DFT results

We ran DFT-LDA on Ta2I2F11 (C2) (remark: doubtful: it includes the strain energy of another functional's geometry) and found that its formation energy is -2.92 eV/atom.
When NbTiGe$_2$Si$_2$ (C2) is calculated with PET-OMat-S (machine-learned potential), the formation energy is -0.44 eV/atom.
We ran PET-OMat-S (machine-learned potential) on CdPb$_2$SeTe$_2$ (P-3m1) and found that its formation energy is -0.42 eV/atom.
When PbGe$_2$Se$_3$ (Immm) is calculated with r2SCAN meta-GGA, the formation energy is -0.28 eV/atom.
We ran PET-OMAD-S (machine-learned potential) on SiSI$_2$ (C2/m) (remark: doubtful: it includes the strain energy of another functional's geometry) and found that its formation energy is -0.08 eV/atom.
We ran GGA-PBEsol on TiAgTl₂F₆ (Fm3̄m) (remark: doubtful: the cells may be in different spin or electronic states, so their differences needn't come from the stated change) and found that its formation energy is -2.21 eV/atom.
We ran GGA-PBEsol on bismuth scandate (R3c) and found that its formation energy is -2.46 eV/atom.
We ran GGA-PBEsol on Al$_2$LuScSe$_6$ (P2$_1$/c) and found that its formation energy is -1.14 eV/atom.